Calculated properties

- CaNbRh2 (P4/mmm), (110) surface, 11.1 Å film: r2SCAN+D3(BJ) work function Φ 3.52 eV
- Co2 N2 Sr1(100) slab (I4/mcm, no. 140), 12.0 Å thick film: PBEsol work function Φ 3.43 eV
- Te (tellurium) (P3₁21, no. 152), (0001) surface, 7.9 Å thick film: rSCAN (remark: doubtful) work function Φ 4.82 eV [measured: Te (P3121): work function 4.7 eV (polycrystal, preferred literature value)]
- Ti5In2Sn (I4/mmm), (100) surface, 8.3 Å film: HISS work function Φ 4.30 eV
- Ag1 In4(100) slab (I4/m, no. 87), 6.9 Å thick film: HISS work function Φ 4.27 eV
- Zr4AuGa (P4/mcc), (101) surface, 8.4 Å film: r²SCAN work function Φ 3.63 eV
- Ag8 Au1 Pt2(001) slab (C2/m, no. 12), 6.1 Å thick film: HSEsol work function Φ 4.48 eV
- Sr2AuAl (R3m), (11-20) surface, 9.0 Å film: r2SCAN+SOC work function Φ 2.96 eV
- Ga1 Sc3, (101̄0) slab, approximately 11 Å thick, with Ti on the outermost Sc sites: PBEsol work function Φ 3.71 eV
- Si1 Ta1 Zr1(100) slab (P4/nmm, no. 129), 7.6 Å thick film: r2SCAN+SOC work function Φ 4.02 eV
- TaMo3S4Se4, sheet: vdW-DF-C09 (remark: doubtful) work function Φ 5.60 eV
- SnZnSSe, In substituting for Zn in a sheet, 1 in 9: AM05 (remark: doubtful) work function Φ 4.06 eV